Computed values

| compound | system | theory | remark | ΔE (P<sub>up</sub> state minus P<sub>down</sub> state) [J/m²] |
|---|---|---|---|---|
| ferroelectric orthorhombic (Pca2_1) Hf<sub>0.5</sub>Zr<sub>0.5</sub>O<sub>2</sub>(111) sandwiched between short-circuited Pt(111) electrodes | 6 cation planes thick, ordered alloy, fcc Pt strained to fit the film, abrupt single-domain model, polarization counted from cubic fluorite, with Si in place of all the outermost cations at its top interface | RPBE on r2SCAN+rVV10 geometries | not checked against measurements; an electrode reconstructed; an energy is sensitive to the k-mesh | 0.77 |